- bct Si (I4/mmm), +0.75% uniaxial strain along [001]: SCAN0 computed VBM–CBM gap 1.50 eV [lab value: unstrained Si (diamond-type): band gap 1.1 eV (indirect)]
- ScInS3 (R3c), on the lattice of ScBiS3: PBEsol lowest zone-center optical phonon frequency (negative if imaginary) 70.29 cm-1, direction-averaged optical dielectric constant 9.209, directionally averaged long-wavelength refractive index 3.035